CsSc6Te8 (P2/m) / r²SCAN / density 4.80 g/cm³ / energy above competing phases 16 meV/atom / cohesive energy 4.29 eV/atom / states at Fermi level 0.36 per eV per atom
Hf2Si2V (P4/mbm) / r²SCAN / density 9.36 g/cm³ / energy above competing phases 37 meV/atom / cohesive energy 6.12 eV/atom / states at Fermi level 0.44 per eV per atom
Ta2MoC3 (I4/mmm) / r²SCAN / density 12.55 g/cm³ / energy above competing phases 95 meV/atom / cohesive energy 7.81 eV/atom / states at Fermi level 0.35 per eV per atom
MoS8 (P-1) / r2SCAN+D4 / density 2.96 g/cm³ / energy above competing phases 38 meV/atom
RaCu9Al4 (I4/mcm) / r²SCAN / density 7.13 g/cm³ / energy above competing phases 31 meV/atom / cohesive energy 3.82 eV/atom / states at Fermi level 0.40 per eV per atom
CuO2Pm (R-3m) / r²SCAN / density 5.95 g/cm³ / energy above competing phases 36 meV/atom
Mg2HfTiN4 (C2/c) / r2SCAN+rVV10 / density 6.57 g/cm³ / energy above competing phases 26 meV/atom / cohesive energy 5.96 eV/atom
Ir2GaGe2 (P-4c2) / r²SCAN / density 12.61 g/cm³ / energy above competing phases 122 meV/atom / cohesive energy 5.23 eV/atom / states at Fermi level 0.56 per eV per atom
B12Hg2Ta3Ti4 (P-3m1) / r²SCAN / density 9.68 g/cm³ / energy above competing phases 100 meV/atom / cohesive energy 6.43 eV/atom / states at Fermi level 0.29 per eV per atom
BiGaSn4 (R-3m), spin-unpolarized / r²SCAN / density 6.18 g/cm³ / states at Fermi level 0.38 per eV per atom
Hg2N3Ti4 (P-3m1) / r²SCAN / density 9.16 g/cm³ / energy above competing phases 44 meV/atom / cohesive energy 5.12 eV/atom / states at Fermi level 0.53 per eV per atom
BiO3Sc (R3c) / r²SCAN / density 7.27 g/cm³ / energy above competing phases 27 meV/atom / cohesive energy 5.51 eV/atom
MoNi2V5 (P-4m2) / r²SCAN / density 7.59 g/cm³ / cohesive energy 4.92 eV/atom / states at Fermi level 1.245 per eV per atom
B4C5Ta6 (P-3m1) / r²SCAN / density 12.68 g/cm³ / energy above competing phases 180 meV/atom / cohesive energy 7.87 eV/atom / states at Fermi level 0.16 per eV per atom
C3Ti2W (P6_3/mmc), spin-unpolarized / r²SCAN / density 8.39 g/cm³ / cohesive energy 7.28 eV/atom / states at Fermi level 0.308 per eV per atom
N2TaTi (Cm) / r²SCAN / density 9.91 g/cm³ / energy above competing phases 101 meV/atom / cohesive energy 7.10 eV/atom / states at Fermi level 0.25 per eV per atom
Rh5Ru4 (I4/mmm) / r²SCAN / density 12.43 g/cm³ / energy above competing phases 24 meV/atom / cohesive energy 5.80 eV/atom / states at Fermi level 0.90 per eV per atom
Ge3Y (R-3m) / r²SCAN / density 5.72 g/cm³ / energy above competing phases 173 meV/atom / cohesive energy 4.28 eV/atom / states at Fermi level 0.21 per eV per atom
TaCo6Be (Fm-3m) / r²SCAN / density 9.99 g/cm³ / energy above competing phases 197 meV/atom / cohesive energy 4.94 eV/atom / states at Fermi level 0.79 per eV per atom
Ca2CrMgO6 (P2_1/c) / r2SCAN+U / density 3.90 g/cm³ / energy above competing phases 154 meV/atom
As7BiCu24S32 (P-42m) / HSEsol / density 4.74 g/cm³ / energy above competing phases 14 meV/atom
CuPS (Pna21) / r²SCAN / density 4.09 g/cm³ / energy above competing phases 46 meV/atom / cohesive energy 3.66 eV/atom
Tc2Zr (Fd-3m) / r²SCAN / density 9.34 g/cm³ / energy above competing phases 25 meV/atom / cohesive energy 6.39 eV/atom / states at Fermi level 1.19 per eV per atom
Co2Al2Ge (P-3m1) / r²SCAN / density 6.15 g/cm³ / energy above competing phases 123 meV/atom / cohesive energy 4.40 eV/atom / states at Fermi level 0.59 per eV per atom
BCl12Y5Zr2 (P-1) / r2SCAN+rVV10 / density 3.66 g/cm³ / energy above competing phases 74 meV/atom / cohesive energy 4.97 eV/atom / states at Fermi level 0.21 per eV per atom
NiP2Zr3 (Pnma) / r²SCAN / density 6.51 g/cm³ / energy above competing phases 18 meV/atom / cohesive energy 5.99 eV/atom / states at Fermi level 0.56 per eV per atom
Be4Ga2Ge2Si3Th5 (Cmcm) / r²SCAN / density 8.32 g/cm³ / energy above competing phases 64 meV/atom / cohesive energy 5.12 eV/atom / states at Fermi level 0.40 per eV per atom
Ba7Hf8KN16 (P4mm) / r²SCAN / density 7.69 g/cm³ / energy above competing phases 44 meV/atom / cohesive energy 5.95 eV/atom / states at Fermi level 0.30 per eV per atom
Hg2MnTe4Zn (I-42m) / r2SCAN+rVV10 / density 6.68 g/cm³ / energy above competing phases 16 meV/atom / cohesive energy 2.40 eV/atom
TiNi2Rh (P4/mmm) / r²SCAN / density 9.03 g/cm³ / energy above competing phases -13 meV/atom / cohesive energy 5.41 eV/atom / states at Fermi level 0.46 per eV per atom
Cu4S20Sc10Tl5 (P-1) / r2SCAN+rVV10 / density 4.86 g/cm³ / energy above competing phases 13 meV/atom / cohesive energy 4.96 eV/atom / states at Fermi level 0.15 per eV per atom
S3SnZr (Pnma) / r2SCAN+rVV10 / density 4.24 g/cm³ / energy above competing phases -15 meV/atom / cohesive energy 5.04 eV/atom; vs lab value: density = 4.302 g/cm³ (orthorhombic, calculated from X-ray cell)